Hf$_{7}$TiTa$_{4}$Fe$_{4}$ (space group C2/m, #12) / GGA-PBEsol (remark: doubtful: it relaxed to a cell whose proportions differ from the given one's by over 8%) / net moment: 0.14 μB per atom
CsHO (space group Pnma, #62), Rb on the Cs site (RbCs), 1-in-16 replacement / HSE / calculated widest gap near the Fermi level: 5.223 eV / calculated gap between filled and empty levels: 5.223 eV
Cr$_{4}$InGeC$_{2}$ (space group P$\bar{6}$m2, #187) / r²SCAN / lattice constant a: 2.939 Å / lattice constant c: 12.46 Å
La$_{2}$ZnIn (space group P4/mmm, #123) / vdW-DF / density of states within about 0.4 eV of the Fermi level: 0.902 states/eV per atom
Ir6Te3S (space group R3) / GGA-PBEsol / energy of formation: 0.24 eV per atom
CoPt$_{4}$Ni$_{3}$Si$_{4}$ (space group Pm, #6), neutral Pt monovacancy (VPt) (12-fold site), pure-element reservoirs, 24-atom supercell / PET-MAD-S 1.6 (machine-learned potential) / defect formation energy: 1.20 eV
HgZn$_{7}$S$_{8}$ (space group P3m1, #156), neutral Zn monovacancy (VZn) (site 2 of 7), pure-element reservoirs, 48-atom supercell / HSE (remark: doubtful: it includes the strain energy of another functional's geometry) / defect formation energy: 4.93 eV
Ru4Ir (space group R-3m), (10-11) surface, 6.9 Å film / r2SCAN+SOC / density of states within about 0.2 eV of the Fermi level: 1.280 states/eV per atom
YInSe$_{3}$(010) (space group P2$_{1}$/m, #11), 6.2 Å thick layer / HSE / calculated smallest direct gap: 2.397 eV
K$_{4}$RhO$_{5}$ (space group I4, #79), neutral O monovacancy (VO) (site 1 of 2), supercell of 30 atoms / GGA-PBEsol / net spin moment of the cell: 8.901 μB / largest spin moment on one atom: 1.357 μB
Ti$_{5}$In$_{2}$Sn(100) (space group I4/mmm, #139), 10.3 Å thick layer / GGA-PBEsol / density of states within about 0.2 eV of the Fermi level: 1.154 states/eV per atom
CsHgFCl2 (space group P21/m), (010) surface, 9.0 Å film / GGA-PBEsol (remark: doubtful: the cells may differ in a second way, such as a distortion that only some of them made, so their differences needn't come from the stated change) / surface energy: 0.13 J/m²
MgCd$_{3}$Te$_{4}$(010) (space group Cm, #8), 9.2 Å thick layer / HSE / mean distance to the nearest neighbour: 2.771 Å / distance between the film's outermost nuclei: 7.405 Å / shortest distance between two atoms: 2.728 Å
Ni$_{5}$Cu(11$\bar{2}$0) (space group P$\bar{6}$m2, #187), 7.4 Å thick layer / GGA-PBEsol / calculated band gap: 0.00 eV
MgLa2TiO6 (space group P21/c), Eu substituting for La, 1 in 8 / GGA-PBEsol / lattice constant a: 5.507 Å / lattice constant b: 5.575 Å / lattice constant c: 9.552 Å / mean distance from the doped site to its 8 nearest neighbours: 2.521 Å / change in volume per atom: -0.460 %
K$_{2}$AlGaSe$_{4}$ (space group C2, #5) / HSE / volume: 31.1 Å³ per atom
Co5Pt4Ni4 (space group I4/m), (110) surface, 13.0 Å film / r²SCAN / net moment: 1.13 μB per atom
Cd5ZnSe4Te2 (space group Cm), neutral Se vacancy (site 1 of 4), 36-atom cell / DFT-LDA / calculated widest gap near the Fermi level: 0.990 eV / calculated gap between filled and empty levels: 0.990 eV
MgZrSn, (001)-oriented film, slab thickness of about 8 Å, surface indexed in the ordered cell / TM / work function: 4.23 eV
Zr$_{4}$Ni$_{7}$Ge$_{6}$ (space group Im$\bar{3}$m, #229), neutral Zr antisite on the Ni site (ZrNi) (4-fold site), pure-element reservoirs, 34-atom supercell / r²SCAN / defect formation energy: 2.13 eV
RuCo$_{2}$Ni$_{2}$(100) (space group C2/m, #12), 3.6 Å thick layer / AM05 / density of states within about 0.2 eV of the Fermi level: 1.563 states/eV per atom / spin polarisation near the Fermi level: -49.17 % / largest spin moment on one atom: 1.618 μB
BaCu$_{2}$O$_{3}$ (space group Cmmm, #65), neutral Cu self-interstitial (Cu$_{i}$), supercell of 36 atoms / HSE / density of states within about 0.4 eV of the Fermi level: 0.245 states/eV per atom
CdSiAsP (space group I212121) / HSE / hole mass (harmonic mean over directions): 0.246 m_e
Hf$_{3}$Si (space group Pm$\bar{3}$n, #223) / rSCAN / density of states within about 0.4 eV of the Fermi level: 1.017 states/eV per atom